DFT results

Task: estimate the r²SCAN result for ordered AuAl$_{0.5}$Ga$_{0.5}$GeSe$_{4}$ (#5).
Answer: formation energy -0.43 eV per atom